the gas-phase dissociative electron attachment e⁻ + Mo(OEt) → Mo + OEt⁻ | PBE0-D3(BJ)//ωB97X-D3(BJ) (remark: not checked against measurements) | thermodynamic threshold energy at 0 K 1.40 eV
gas-phase dissociative ionization e⁻ + MoO2Cl(OiPr) → MoOCl(OiPr)⁺ + O + 2 e⁻ | PBE0-D3(BJ)//ωB97X-D3(BJ) (remark: not checked against measurements) | thermodynamic threshold energy at 0 K 14.09 eV
the gas-phase dissociative electron attachment e⁻ + TiCl3(NEt2) → TiCl3 + NEt2⁻ | ωB97M-V//ωB97X-D3(BJ) (remark: not checked against measurements) | thermodynamic threshold energy at 0 K 2.25 eV
gas-phase dissociative electron attachment e⁻ + SiH(OEt)2 → Si(OEt)2⁻ + H | B2GP-PLYP-D3(BJ)//ωB97X-D3(BJ) (remark: not checked against measurements) | thermodynamic threshold energy at 0 K 1.97 eV
dissociative ionization of gaseous TaBr by electron impact to form Ta⁺ + Br + 2 e⁻ | r²SCAN-D4//ωB97X-D3(BJ) (remark: not checked against measurements; a ground state's spin is unsure; an atom's spin-orbit lowering may be too small) | thermodynamic threshold energy at 0 K 11.01 eV
the gas-phase ion-pair formation e⁻ + PH2(SH) → PH2⁺ + SH⁻ + e⁻ | CCSD(T)//ωB97X-D3(BJ) (remark: not checked against measurements) | thermodynamic threshold energy at 0 K 10.28 eV
Cl atom elimination from ZrClBr3 upon gas-phase electron capture to leave the ZrBr3⁻ anion | ωB97M-V//ωB97X-D3(BJ) (remark: not checked against measurements; a ground state's spin is unsure) | thermodynamic threshold energy at 0 K 3.27 eV
gas-phase dissociative ionization e⁻ + Hhfac → CF3C(OH)CHCO + CF3⁺ + 2 e⁻, parent molecule: hexafluoroacetylacetone (enol) | ωB97M-V//ωB97X-D3(BJ) | thermodynamic threshold energy at 0 K 12.72 eV
gas-phase ion-pair formation e⁻ + Co(allyl) → Co⁺ + allyl⁻ + e⁻ | B2GP-PLYP-D3(BJ)//ωB97X-D3(BJ) (remark: not checked against measurements) | thermodynamic threshold energy at 0 K 8.78 eV
gas-phase dissociative ionization e⁻ + BCl3(NMe3) → BCl2(NMe3)⁺ + Cl + 2 e⁻ | r²SCAN-D4//ωB97X-D3(BJ) (remark: not checked against measurements) | thermodynamic threshold energy at 0 K 10.07 eV
the gas-phase dissociative electron attachment e⁻ + ZrCl3(Me-amd) → ZrCl2(Me-amd) + Cl⁻, Me-amd: N,N'-dimethylacetamidinato | ωB97M-V//ωB97X-D3(BJ) (remark: not checked against measurements) | thermodynamic threshold energy at 0 K 1.15 eV
gas-phase dissociative electron attachment e⁻ + SiCl2(OSiMe3) → SiCl(OSiMe3)⁻ + Cl | ωB97M-V//ωB97X-D3(BJ) (remark: not checked against measurements) | thermodynamic threshold energy at 0 K 2.22 eV
gas-phase dissociative electron attachment e⁻ + TeH(iPr) → Te(iPr)⁻ + H | CCSD(T)//ωB97X-D3(BJ) (remark: not checked against measurements) | thermodynamic threshold energy at 0 K 0.93 eV
the gas-phase ion-pair formation e⁻ + Fe(CO)3(CNMe) → Fe(CO)3⁺ + CNMe⁻ (as loosely held pieces) + e⁻, CNMe: methyl isocyanide | ωB97M-V//ωB97X-D3(BJ) (remark: not checked against measurements; far from the other functionals; a ground state's spin is unsure) | thermodynamic threshold energy at 0 K 8.39 eV
the gas-phase dissociative electron attachment e⁻ + SiH3(iPr-amd) → SiH3⁻ + iPr-amd, iPr-amd: N,N'-diisopropylacetamidinato | PBE0-D3(BJ)//ωB97X-D3(BJ) (remark: not checked against measurements) | thermodynamic threshold energy at 0 K 2.40 eV
gas-phase dissociative ionization e⁻ + CoCp(PH3) → Co(PH3)⁺ + Cp + 2 e⁻ | ωB97M-V//ωB97X-D3(BJ) (remark: not checked against measurements) | thermodynamic threshold energy at 0 K 9.59 eV
gas-phase dissociative electron attachment e⁻ + MoCpCl(CO)3 → MoCl(CO)3⁻ + Cp | ωB97M-V//ωB97X-D3(BJ) (remark: not checked against measurements) | thermodynamic threshold energy at 0 K 0.23 eV
gas-phase dissociative electron attachment e⁻ + ZnH(OSiMe3) → ZnH + OSiMe3⁻ | PBE0-D3(BJ)//ωB97X-D3(BJ) (remark: not checked against measurements) | thermodynamic threshold energy at 0 K 1.65 eV
gas-phase dissociative electron attachment e⁻ + SbH2(NEtMe) → SbH(NEtMe)⁻ + H | CCSD(T)//ωB97X-D3(BJ) (remark: not checked against measurements) | thermodynamic threshold energy at 0 K 1.45 eV
gas-phase dissociative electron attachment e⁻ + Sn(OH)(Me-amd) → Sn(OH) + Me-amd⁻, Me-amd: N,N'-dimethylacetamidinato | ωB97M-V//ωB97X-D3(BJ) (remark: not checked against measurements) | thermodynamic threshold energy at 0 K 1.80 eV
gas-phase ion-pair formation e⁻ + MnMe(CO)3 → MnMe(CO)2⁻ + CO⁺ + e⁻ | B2GP-PLYP-D3(BJ)//ωB97X-D3(BJ) (remark: not checked against measurements; the double hybrid and the other functionals disagree; a ground state's spin is unsure) | thermodynamic threshold energy at 0 K 14.79 eV
gas-phase dissociative ionization e⁻ + SiPh(OMe) → Si(OMe) + Ph⁺ + 2 e⁻ | r²SCAN-D4//ωB97X-D3(BJ) (remark: not checked against measurements) | thermodynamic threshold energy at 0 K 11.67 eV
gas-phase dissociative electron attachment e⁻ + MoO2(OMe) → MoO2 + OCH3⁻ | CCSD(T)//ωB97X-D3(BJ) (remark: not checked against measurements; some of this molecule's thresholds have a large triples correction) | thermodynamic threshold energy at 0 K 3.01 eV
process e⁻ + C7F8 → C6F5⁻ + CF3 (DEA, gas phase), parent molecule: octafluorotoluene | ωB97M-V//ωB97X-D3(BJ) (remark: not checked against measurements) | thermodynamic threshold energy at 0 K 1.48 eV